1. Al2AsP (P4/mmm): DFT (r2SCAN) (remark: doubtful: the cell and its end members may not have kept one structure) mixing energy relative to AlAs and AlP in the Fm-3m structure 18.27 meV/atom